First-principles data

r2SCAN with HSE06 band edges run on HfO2 (space group Pca21), Ir on Hf's site, in the growth that favours it most, with chemical potentials relative to the elements of -0.66 eV for Ir and -9.15 eV for Hf (remark: not checked against measurements) finished: charge-state -3 formation energy (EF at the VB maximum) = 12.63 eV, defect formation energy E^f for a mid-gap Fermi level = 1.55 eV
ωB97M-V//r2SCAN+rVV10 run on hydroxylated monoclinic ZrO2(-111), with 4.5 bridging OH per nm², reaction Hf(NO3)4 → Hf(NO3)3* + NO3*, 1.33 nm² cell (remark: r2SCAN+rVV10 missed its lab check on barriers; a higher saddle may lie on the way) finished: energy of the transition state with respect to the separated reactants = -3.07 eV
r2SCAN+rVV10 run on SiHCl3 on clean Mo(110), coverage 0.89 per nm², intact (remark: this method missed its lab check; at best metastable, as a reacted form is lower in r2SCAN+rVV10) finished: adsorption energy (negative if bound) = -0.75 eV
PBE0-D3(BJ) run on gas-phase reaction Ta(NEt)(NEt2)3 → Ta(NEt)(NEt2)2 + NEt2 finished: Ta-N bond length to the leaving ligand in the reactant = 2.002 angstrom, total Wiberg-Mayer bond order to the leaving ligand = 0.91, k_rel (relaxed force constant) of the bond undergoing dissociation = 318 N/m, q_Bader(LG), reactant (LG = leaving group) = -0.56 e, vertical bond dissociation energy, electronic energy only = 416 kJ mol⁻¹
r2SCAN meta-GGA run on monoclinic (P21/c) Hf0.5Zr0.5O2 with Mg on 3.12% of the cation sites and compensating vacancies on 1.56% of the O sites, clamped to the polar phase's (001) plane at 0% biaxial strain, in its own lowest orientation, one quasi-random Zr16Hf15MgO63 cell (remark: not checked against measurements) finished: ΔE relative to the polar Pca2_1 film = -45.9 meV per formula unit
HSE06 + Boltzmann transport with a constant mean free path run on Rh2Ga9 (space group Pc), r2SCAN structure, axes b < a < c (remark: the same calculation in r2SCAN missed its lab check) finished: ordinary Hall coefficient R0 in the weak-field limit at 295 K, averaged over directions (negative for electron-like carriers) = -0.286 ×10⁻¹⁰ m³/C
DFT-LDA run on a parallel bilayer of HfS2 on GaS midway between AbbA BcA and AbbA CaB stacking, sites lettered from the bottom, anions in capitals, strained to a common lattice (remark: not checked against measurements) finished: energy measured from the AbbA BcA stacking sequence = 21.19 meV per unit cell, interlayer gap Δz between the interfacial atomic planes = 3.049 angstrom, potential step ΔV (upper minus lower vacuum) = -51.1 mV
ωB97M-V//ωB97X-D3(BJ) run on EI fragmentation GeF3(NH2) + e⁻ → [NH2]⁺ + GeF3 + 2e⁻ (gas phase) (remark: not checked against measurements) finished: minimum energy thermochemically required for the reaction at 0 K = 14.93 eV